| formula | system | method | remark | result |
|---|---|---|---|---|
| hydroxylated α-cristobalite SiO2(101) with 4.9 single silanols per nm² | reaction O-Ni(acac)* + H2O + H2O → O-Ni(OH)* + Hacac + H2O (co-reactant's ligand exchange; following O-H* + Ni(acac)2 → O-Ni(acac)* + Hacac; the grafted Ni is bonded to one O and one OH of the surface), cell cross-section 1.63 nm² parallel to the surface | r2SCAN+rVV10 | this method missed its lab check on barriers; no saddle was found | activation barrier relative to the adsorbed state 2.92 eV |
| hydroxylated α-Al2O3(0001), with 5.1 terminal OH and 5.1 bridging OH per nm² | reaction O-H* + InMe3 → O-InMe2* + CH4 (first ligand exchange), 1.37 nm² cell | RPBE//r2SCAN+rVV10 | r2SCAN+rVV10 missed its lab check on barriers | energy barrier relative to the adsorbed reactants 0.65 eV; energy of the transition state with respect to the infinitely separated reactants 0.86 eV; reverse energy barrier from the product state before desorption 2.03 eV |
| H-terminated Ge(111) with one H per top-layer Ge atom | etch step (*Ge)2GeCl2 + Cl(g) → (*Ge)GeCl3 + *Ge• (Cl• breaking the Ge-Ge back bond; once the site has reacted with 1 HCl), simulation cell with a 1.25 nm² cross-section parallel to the surface | r2SCAN+rVV10 | this method missed its lab check on barriers; a barrierless path may exist; its electronic state is in doubt; semilocal DFT tends to lower or remove radicals' barriers | activation energy from the initial state 0.02 eV; activation energy of the reverse reaction 0.06 eV; overall activation energy, taken as the largest climb from any state to a later one 0.02 eV |
| β-Si3N4(0001) with NH2 and NH coverages of 6.0 and 6.0 nm⁻² | etch step (*N)2(*NH)Hf(NH2) + HF(g) → (*N)2(*NH)HfF + NH3(g) (HF replacing NH2; Hf in place of the reacting Si atom; the site also has a dative bond to *NH), computational cell spanning 1.50 nm² in the surface plane | RPBE//r2SCAN+rVV10 | r2SCAN+rVV10 missed its lab check on barriers; a higher saddle may lie on the way; the saddle covers only a later part of the step; the saddle may be that of another motion | activation energy relative to the start of the reaction path 0.12 eV; E_TS (relative to separated reactants) -1.27 eV; max(E_later − E_earlier) over all pairs of states on the reaction pathway, desorption included 0.12 eV |